Computed values

Task: estimate the DFT (PBE) result for Ti2CN (No. 12).
Answer: E_form -1.4 eV per atom

Task: estimate the WC result for cubic double perovskite barium zinc tungstate (+2.4% [110] uniaxial strain).
Answer: calculated minimum direct band gap 3.010 eV

Q: What does PET-OMat-S (machine-learned potential) give for AgS4Br (I41/a) (remark: doubtful: it relaxed to a cell whose proportions differ from the given one's by over 8%; without LO-TO splitting)?
A: The highest phonon wavenumber at q = 0 (without LO–TO splitting) is 617 cm⁻¹.

Q: What does DFT (PBE) give for WHfO5 (No. 107) (remark: doubtful)?
A: The mh* (harmonic average over directions) is 1.635 m_0.

Task: estimate the DFT (PBE) result for InAlGa2Se6 (No. 8).
Answer: E_form -0.5 eV per atom

Task: estimate the DFT (PBE) result for HfZrSe4 (P-4m2).
Answer: E_form -1.1 eV per atom

Task: estimate the PBE+D4 result for InBiO2S (No. 107) (remark: doubtful: it includes the strain energy of another functional's geometry).
Answer: E_form -1.0 eV per atom

Q: What does DFT (PBEsol) give for AlGaTlSb3 (No. 156)?
A: The E_form is 0.0 eV per atom.

Q: What does DFT (PBE) give for thallium gallium telluride (TlGaTe2) (No. 123)?
A: The density of states within about 0.2 eV of the Fermi energy is 0.586 states/eV per atom and the ⟨vF⟩ is 4.981 10⁵ m/s.

Task: estimate the DFT (PBEsol) result for Zr2HfBa3O9 (No. 65) (strained +1.2% in shear between [100] and [001]).
Answer: calculated band gap 3.2 eV

Q: What does rSCAN give for Ga2S2Te (I4/mmm)?
A: The density of states within about 0.2 eV of the Fermi energy is 0.675 states/eV per atom.

Q: What does Tersoff (force field) give for Ge2Si (No. 119) (+1% (110) biaxial strain)?
A: The atomic volume is 22 Å³ per atom.

Q: What does DFT (PBEsol) give for a 2D sheet of CdMgCl4 (in-plane uniaxial ε = +4%, ⊥ shortest lattice translation, other dimensions kept constant)?
A: The EA is 3.7 eV.

Task: estimate the DFT (PBEsol) result for VNbTi2O8 (No. 47) (+1% (100) biaxial strain).
Answer: a-axis length 2.926 angstrom, unit cell dimension b 6.598 angstrom, lattice constant c 6.662 angstrom, density ρ 4.746 g/cc, average nearest-neighbor distance 1.964 angstrom and shortest O nearest-neighbour distance 1.950 angstrom

Q: What does DFT (PBE) give for SnHfPb2O6 (No. 25)?
A: The electron band mass is 0.43 m_0.

Task: estimate the SCAN result for Nb3TiSi2C6 (No. 156).
Answer: density of states within about 0.4 eV of the Fermi energy 0.261 states/eV per atom